Calculated properties

CsRuCl$_6$ (R$\bar{3}$m) by r²SCAN => formation energy -1.1 eV atom⁻¹
wurtzite MgTe by DD-RSH-CAM with spin-orbit coupling => theoretical minimum direct energy gap less the fundamental gap with the dielectric-dependent range-separated hybrid DD-RSH-CAM 0.00 eV
monoclinic Gd$_2$W$_3$O$_{12}$ by r²SCAN+U => V/N 14 Å3/atom
Tl$_5$AsS$_4$ (Cmc2$_1$) by GGA-PBEsol => formation energy -0.2 eV atom⁻¹
LiVF$_6$ (C2/m) by HSE => theoretical minimum direct band gap 4.89 eV
YTaVB$_6$ (P6mm) by GGA-PBE => formation energy -0.7 eV atom⁻¹
BaZnBr$_4$ (I4$_1$/amd) by r²SCAN+rVV10 => magnetic moment per atom 0.0 μB/atom
FeCrO3 (R3c) by r²SCAN => maximum on-site magnetic moment 3.72 Bohr magnetons, net magnetization 0.00 T, energy of the lowest non-ferromagnetic order relative to the ferromagnetic state -214 meV per magnetic atom
GdClF2 (Cmcm) by r²SCAN => theoretical band gap 4.0 eV
SrSiAsP (I2$_1$2$_1$2$_1$) by r²SCAN+rVV10 => magnetic moment per atom 0.0 μB/atom
Mn$_2$TlAsTe (Cmcm) by r²SCAN+rVV10 => maximum on-site magnetic moment 3.98 Bohr magnetons, net magnetization 0.00 T, energy of the lowest non-ferromagnetic order relative to the ferromagnetic state -407.8 meV per magnetic atom
HfNbN$_2$ (P4/mmm), no spin by r²SCAN => V/N 11 Å3/atom